First-principles data

PBE gives Al4Ag3 (11-20) (R3m) (5.8 Å thick film) a N(E) within ~0.2 eV of EF of 0.461 states/eV per atom.
PBEsol predicts that CaC2-type LuC2 (100) (I4/mmm) (3.5 Å thick film) has a N(E) within ~0.2 eV of EF of 0.251 states/eV per atom.
PBE predicts that Ag2Mg (001) (Cmcm) (7.1 Å thick film) has a N(E) within ~0.2 eV of EF of 0.354 states/eV per atom.
PBE predicts that a (001) film of WMo (about 10 Å thick ({211} on the underlying cubic axes), with Nb for the outermost W) has a N(E) within ~0.2 eV of EF of 0.674 states/eV per atom.
LDA gives a sheet of HfSeTe (P3m1) (4 layers) a N(E) within ~0.2 eV of EF of 0.233 states/eV per atom.
PBEsol predicts that AlAg4 (10-11) (R-3m) (10.0 Å thick film) has a N(E) within ~0.2 eV of EF of 0.295 states/eV per atom.
r2SCAN gives the (100) surface of CaN2 (I4/mmm) (8.9 Å film) a N(E) within ~0.2 eV of EF of 0.569 states/eV per atom.
LDA predicts that B19 PtTi (100) (Pmma) (13.7 Å thick film) has a N(E) within ~0.2 eV of EF of 1.019 states/eV per atom.
PBEsol gives the (100) surface of Ti3CN2 (C2/m) (9.0 Å film) a N(E) within ~0.2 eV of EF of 0.405 states/eV per atom.
rev-vdW-DF2 predicts that rock-salt ZrN (001) (Fm-3m) (6.8 Å thick film) has a N(E) within ~0.2 eV of EF of 0.374 states/eV per atom.
PBEsol predicts that a (100) film of CoP (about 8 Å thick) has a N(E) within ~0.2 eV of EF of 0.649 states/eV per atom.
r2SCAN gives 1T-TiSe2 (P-3m1) a N(E) within ~0.2 eV of EF of 0.242 states/eV per atom and an average electron speed at the Fermi level of 3.949 10⁵ m/s.
PBEsol predicts that a (11-20)-oriented slab of NbB2 (approximately 9 Å thick, with Hf on the outermost Nb sites) has a N(E) within ~0.2 eV of EF of 0.141 states/eV per atom.
PBEsol predicts that PtNi (11-20) (P-6m2) (6.7 Å thick film) has a N(E) within ~0.2 eV of EF of 1.598 states/eV per atom, a spin polarisation near the Fermi level of -49.69 % and a highest spin moment of any atom of 0.830 μB.
r2SCAN gives layered perovskite VSr2O4 (001) (12.6 Å thick film) a N(E) within ~0.2 eV of EF of 0.330 states/eV per atom, a spin polarisation near the Fermi level of 93.79 % and a highest spin moment of any atom of 0.771 μB.
LDA predicts that the (001) surface of Ni3Al4 (C2/m) (9.1 Å film) (remark: doubtful) has a N(E) within ~0.2 eV of EF of 0.529 states/eV per atom.
PW91 gives ordered TiSi0.5Ge0.5 (C2/m) a N(E) within ~0.2 eV of EF of 0.560 states/eV per atom and an average electron speed at the Fermi level of 3.216 10⁵ m/s.
LDA predicts that Ag (11-20) (R-3m) (5.7 Å thick film) has a N(E) within ~0.2 eV of EF of 0.355 states/eV per atom.
LDA gives ordered PdSe0.5Te0.5 (11-20) (P-6m2) (4.1 Å thick film) a N(E) within ~0.2 eV of EF of 1.199 states/eV per atom.
PBE gives ordered Zr0.25Ti0.75N (11-20) (R-3m) (4.6 Å thick film) a N(E) within ~0.2 eV of EF of 0.527 states/eV per atom.
revPBE gives PdPtGeSi (Pmc21) a N(E) within ~0.2 eV of EF of 0.251 states/eV per atom.
PBEsol gives Sn4CuAu3 (C2/m) a N(E) within ~0.2 eV of EF of 0.329 states/eV per atom.
r²SCAN+SOC predicts that a freestanding sheet of SnTiSSe3 (Pm) (layer count 2) has a N(E) within ~0.2 eV of EF of 0.200 states/eV per atom.
PBEsol predicts that the (11-20) surface of IrCu (R-3m) (5.3 Å film) has a N(E) within ~0.2 eV of EF of 1.172 states/eV per atom.